{"formula": "TiVCoAl (110) surface", "sg": "F4̄3m, cubic", "case": "6.3 Å thick film", "xc": "r²SCAN+rVV10", "remark": "doubtful", "largest local spin magnetic moment μ_spin [μB]": 2.322}
{"formula": "VTeI", "sg": "P21/m", "case": "sheet, 2 layers", "xc": "r²SCAN+D3(BJ)", "largest local spin magnetic moment μ_spin [μB]": 2.138}
{"formula": "Cr₂O₃ (010) surface", "sg": "Immm, orthorhombic", "case": "7.7 Å thick film", "xc": "PBEsol+U", "remark": "not the ground state", "largest local spin magnetic moment μ_spin [μB]": 3.000}
{"formula": "VSnSSe3", "sg": "Pm", "case": "sheet, 2 layers", "xc": "rVV10", "remark": "doubtful: the cells may differ in a second way, such as a distortion that only some of them made, so their differences needn't come from the stated change", "largest local spin magnetic moment μ_spin [μB]": 0.911}